Calculated properties

crystal, space group, functional, shear modulus [GPa], Young's modulus [GPa]
tetragonal ScCoAsO, No. 129, DFT (r2SCAN), 46, 122
rhombohedral Ca2Rh3Zn, No. 166, DFT (r2SCAN), 43, 116
triclinic NiGa7(BF4)8, No. 1, DFT (r2SCAN), 4, 10
A15 V3Pt, No. 223, DFT (r2SCAN), 113, 288